## C_O with added H near the a-Al2O3/a-InGaZn4O7 interface, in the amorphous InGaZn4O7, 1.9 Å away from interface 1
TASK results
remark: one site in one model; a metastable level in HSE06; the glass itself may hold the carrier; the passivant doesn't stay bonded at the defect; its depth differs with its charge; the same calculation in HSE06 missed its lab check
thermodynamic charge-state transition energy (+2/+1) measured from the valence band top of amorphous InGaZn4O7: 0.82 eV

## C on O's site near the interface of amorphous HfO2 on amorphous InGaZn4O7, 6.2 Å into the amorphous InGaZn4O7 from interface 1
TASK results
remark: one site in one model; a metastable level in HSE06; the glass itself may hold the carrier; includes a wider rearrangement of the stack; an unsure charge correction; the same calculation in HSE06 missed its lab check
thermodynamic charge-state transition energy (+5/+4) measured from the valence band top of amorphous InGaZn4O7: 0.40 eV